Simulation summary

GeAs2Te4 [R-3m], Br substituting for Te (6-fold site), 1 in 16 by DFT-HSE06 (remark: doubtful: it includes the strain energy of another functional's geometry) → substitutional energy 0.03 eV
RuCoNi2Al4 [P4/mmm], In substituting for Ru, 1 in 4 by OFR2 (remark: doubtful: it includes the strain energy of another functional's geometry) → substitutional energy 3.47 eV
MgLa2CoC [No. 123], P_C, sublattice concentration 1/6 by r2SCAN+rVV10 → substitutional energy -1.62 eV
Sr2Ga2Al [C2/m], Cu substituting for Ga (9-fold site), 1 in 12 by PET-OMat-S (machine-learned potential) → substitutional energy 0.64 eV
CdHg2SeO6 [No. 2], Cl_O (site 1 of 6), sublattice concentration 1/24 by DFT-r2SCAN → substitutional energy 1.68 eV
L10 AuCu [No. 123], Pt_Cu, sublattice concentration 1/16 by DFT (LDA) (remark: doubtful: it includes the strain energy of another functional's geometry) → substitutional energy 0.25 eV
PtPd5GeSi2 [No. 38], Cd_Pd (site 3 of 3), sublattice concentration 1/20 by optPBE-vdW (remark: doubtful: it includes the strain energy of another functional's geometry) → substitutional energy 1.10 eV
LaYPd4Al2 [No. 187], Zn_Al, sublattice concentration 1/8 by DFT-PBEsol → substitutional energy 0.63 eV
pyrochlore Y2V2O7, Fe_V, sublattice concentration 1/8 by DFT-HSE06 (remark: doubtful: it includes the strain energy of another functional's geometry) → substitutional energy 4.24 eV
La8Rh5Co [I-4], Ag substituting for Rh (site 1 of 2), 1 in 10 by DFT-r2SCAN → substitutional energy 1.04 eV
L12 Pd3Sn [Pm-3m], Bi substituting for Pd, 1 in 24 by DFT-PBEsol (remark: doubtful) → substitutional energy 1.88 eV
Ag6SnSb [No. 123], In_Sn, sublattice concentration 1/4 by DFT (LDA) (remark: doubtful: it includes the strain energy of another functional's geometry) → substitutional energy -0.24 eV
Cd2SeTe [P3m1], S substituting for Te, 1 in 9 by SevenNet-l3i5+D3(BJ) (machine-learned potential) → substitutional energy -0.65 eV
fluorite-type CoSi2 [Fm-3m], Be substituting for Si, 1 in 32 by PET-MAD-S 1.6 (machine-learned potential) → substitutional energy 1.02 eV
ordered Hf0.75Ti0.25Se2 [No. 164], P_Se (site 3 of 4), sublattice concentration 1/24 by r2SCAN+D3(BJ) → substitutional energy 1.81 eV
Ti4InN2S [No. 187], Tl_In, sublattice concentration 1/4 by vdW-DF3-opt1 (remark: doubtful: it includes the strain energy of another functional's geometry) → substitutional energy 0.42 eV